r2SCAN predicts that Co3Ge2Mn3Te4 (P-6m2) has a shear modulus of 15 GPa and a Young's modulus of 38 GPa. r2SCAN predicts that PbPt2Sc (P63/mmc) has a shear modulus of 28 GPa and a Young's modulus of 78 GPa. r2SCAN predicts that KBa4Be2Ti2B6O18ICl2 (P42nm) has a shear modulus of 32.3 GPa and a Young's modulus of 80.8 GPa. r2SCAN predicts that AuB3H3Na3 (Im-3) has a shear modulus of 6 GPa and a Young's modulus of 16 GPa. r2SCAN+rVV10 predicts that InSb7Sn4 (P21/m) has a shear modulus of 25 GPa and a Young's modulus of 63 GPa. r2SCAN gives Ga3O12Rh5 (R3) a shear modulus of 104 GPa and a Young's modulus of 273 GPa. r2SCAN predicts that BeO3Si (Ibam) has a shear modulus of 65 GPa and a Young's modulus of 157 GPa. r2SCAN+rVV10 predicts that HgTe5 (P3221) has a shear modulus of 15 GPa and a Young's modulus of 37 GPa. r2SCAN+rVV10 predicts that LiBiSe2 (R-3m) has a shear modulus of 26 GPa and a Young's modulus of 64 GPa. r2SCAN+U predicts that BeO2V (P3m1) has a shear modulus of 90 GPa and a Young's modulus of 231 GPa. r2SCAN+U predicts that CeCu3O10Pb2PrSr2 (Cm) has a shear modulus of 46 GPa and a Young's modulus of 121 GPa. r2SCAN+rVV10 gives KO3Tc (Pm-3m) a shear modulus of 126 GPa and a Young's modulus of 315 GPa. r2SCAN+U gives Mo2O11V2 (C2) a shear modulus of 43 GPa and a Young's modulus of 109 GPa. r2SCAN+D4 gives iridium ditelluride (IrTe2) (P-3m1) a shear modulus of 25 GPa and a Young's modulus of 67 GPa. Experimentally, W (Im-3m) has a shear modulus of 160.6 GPa (bcc) and a Young's modulus of 400 GPa (wire). r2SCAN predicts that bcc tungsten has a shear modulus of 162 GPa and a Young's modulus of 416 GPa. r2SCAN gives Ca2In3Te8Y3 (R-3m) a shear modulus of 21 GPa and a Young's modulus of 53 GPa. r2SCAN predicts that DyO6Pb2Ta (P21/c) has a shear modulus of 54 GPa and a Young's modulus of 138 GPa. r2SCAN+rVV10 gives GeSiAs2 (P3m1) a shear modulus of 25 GPa and a Young's modulus of 60 GPa. PBEsol predicts that BeFeGe (I4mm) has a shear modulus of 138 GPa and a Young's modulus of 334 GPa. r2SCAN+U predicts that Cs2Ni2O12Se3 (P213) has a shear modulus of 33 GPa and a Young's modulus of 84 GPa. r2SCAN predicts that Mg10N (R-3m) has a shear modulus of 28 GPa and a Young's modulus of 69 GPa. r2SCAN predicts that strontium subnitride (Sr2N) (R-3m) has a shear modulus of 11 GPa and a Young's modulus of 29 GPa. r2SCAN+U gives O3TiTl2 (Pnma) a shear modulus of 15 GPa and a Young's modulus of 38 GPa. r2SCAN predicts that Ag2F8Mg (P21/c) has a shear modulus of 18 GPa and a Young's modulus of 46 GPa.